First-principles data

crystal; space group; functional; remark; result
CaBi2TaO8; Cmmm; r²SCAN; metallic, and in good metals electrons carry most of the heat; "Pugh's ratio B/G 2.14; vl 5.60 km/s; transverse sound velocity 3.00 km/s; Debye sound velocity vD 3.35 km/s; Debye characteristic temperature 416 K; κL,min 1.1 W/m-K"
C13H22O3; P21; r²SCAN+rVV10; -; "Bader partial charge averaged over C sites 0.21 e; Bader partial charge averaged over H sites 0.04 e; Bader partial charge averaged over O sites -1.19 e"
C16H20INO2; P-1; HSE06; -; "calculated direct gap Eg^dir 2.42 eV; calculated SOC-corrected band gap 2.42 eV; calculated direct gap Eg,dir with spin-orbit coupling included 2.42 eV"
SrIrSiO6; P312; r²SCAN; -; "elastic constant C11 271 GPa; elastic constant C12 123 GPa; elastic constant C13 66.4 GPa; elastic constant C33 143 GPa; elastic constant C44 47.1 GPa; elastic constant C15 19.9 GPa"
Tb2MgPd2; P4/mbm; r²SCAN; -; "absorption cross section per particle volume (C_abs/V) for a small sphere immersed in water, 400 to 700 nm 22 μm²/μm³; absorption cross section per particle volume (C_abs/V) for a small sphere immersed in water, 700 to 1350 nm 5.2 μm²/μm³"
LiSn3I8; R-3m; r²SCAN+rVV10; -; "Bader partial charge averaged over Li sites 0.91 e; Bader partial charge averaged over Sn sites 0.99 e; Bader partial charge averaged over I sites -0.48 e"
Ca2LaAu2; Pmmn; r²SCAN; -; "interband ε2 at 3 eV 2.5; interband ε2 at 5 eV 7.5"
PtAgAu2; P4/mmm; r²SCAN; -; "width of the hyperbolic region 0.00 eV; ⟨ε2^inter⟩ (800–2500 nm) 22"
Cs4CaSn3Cl12; Im-3m; r²SCAN+rVV10; -; "Bader partial charge averaged over Cs sites 0.90 e; Bader partial charge averaged over Ca sites 1.58 e; Bader partial charge averaged over Sn sites 1.35 e; Bader partial charge averaged over Cl sites -0.77 e"
ThFe2SiC; Cmcm; r²SCAN; -; "ħω_p 1.06 eV; Fermi velocity vF (rms) 2.30 ×10⁵ m/s; ρλ 108 ×10⁻¹⁶ Ω m²; lowest plasma frequency ωp 0.87 eV; largest principal plasma frequency 1.24 eV; product of bulk resistivity and mean free path (ρ0λ) along the optimal axis 84.5 ×10⁻¹⁶ Ω m²"
Ag15InAl4; P4/mmm; r²SCAN; -; "Bader partial charge averaged over Ag sites -0.30 e; Bader partial charge averaged over In sites 0.44 e; Bader partial charge averaged over Al sites 1.01 e"
Sr2GaRuO6; C2/m; r²SCAN; -; "electron density-of-states effective mass 2.5 m₀; conduction-band effective DOS at 300 K 1e+20 cm^-3; separation between the lowest conduction band and the next one of the same spin 0.33 eV; effective mass of a hole (m*h) 2.5 m₀; valence band DOS mass 3.0 m₀; VB effective density of states at 300 K 1.3e+20 cm^-3"
ScCuGa; P-62m; r²SCAN; -; "Sc 3d orbital occupancy per atom 1.9; occupied Sc 3d band center relative to the Fermi level -2.01 eV; Cu 3d orbital occupancy per atom 9.6; occupied Cu 3d band center relative to the Fermi level -3.67 eV; Ga 4s orbital occupancy per atom 1.2; occupied Ga 4s band center relative to the Fermi level -6.67 eV"
Na3PaPu2Te6; C2/m; r²SCAN+rVV10; -; "μ0M 0.36 T; electron spin polarisation at εF 100 %"
CaLaCo4P4; P4/mmm; r²SCAN; -; "La magnetic moment 0.05 μB; Co magnetic moment 0.74 μB"
BaPt2In2; C2/c; r²SCAN; -; "ħω_p 3.69 eV; Fermi velocity vF (rms) 5.32 ×10⁵ m/s; ρλ 20.4 ×10⁻¹⁶ Ω m²; lowest plasma frequency ωp 3.04 eV; largest principal plasma frequency 4.39 eV; product of bulk resistivity and mean free path (ρ0λ) along the optimal axis 15.3 ×10⁻¹⁶ Ω m²"
Remeika phase Tb3Co4Sn13; -; r²SCAN; 4f levels left out; calculated electronic band gap 0.00 eV
Sc2Pt6B; R-3m; r²SCAN; -; cell volume per atom 15.2 Å³/atom
K2NiCl6; Fm-3m; r²SCAN+U+rVV10; -; effective mass of electrons 0.76 m₀
Sn2Te3; R-3m; r²SCAN+rVV10; metallic, and in good metals electrons carry most of the heat; "Pugh's ratio B/G 4.13; vl 2.61 km/s; transverse sound velocity 1.12 km/s; Debye sound velocity vD 1.26 km/s; Debye characteristic temperature 119 K; κL,min 0.27 W/m-K"
As6O13; P21/m; r²SCAN shifted to the HSE06 gap; -; "static refractive index n(0) 2.08; clamped-ion dielectric permittivity ε(∞) 4.34; refractive index at 589 nm 2.14; birefringence Δn at long wavelengths 0.053; birefringence (λ = 589 nm) 0.058; Abbe coefficient 27"
Ag2Au3; P-1; r²SCAN; -; Fermi-level DOS including spin-orbit effects 0.26 per eV per atom
V3Cr8Al; P3m1; r²SCAN; -; "ħω_p 2.75 eV; Fermi velocity vF (rms) 2.47 ×10⁵ m/s; ρλ 17.9 ×10⁻¹⁶ Ω m²; lowest plasma frequency ωp 1.86 eV; largest principal plasma frequency 3.10 eV; product of bulk resistivity and mean free path (ρ0λ) along the optimal axis 15.0 ×10⁻¹⁶ Ω m²"
Cs2MoI2Cl4; I4/mmm; r²SCAN+U+rVV10; -; "⟨V_Bader⟩(Cs) 37.8 Å³; ⟨V_Bader⟩(Mo) 13.4 Å³; ⟨V_Bader⟩(I) 45.8 Å³; ⟨V_Bader⟩(Cl) 31.6 Å³"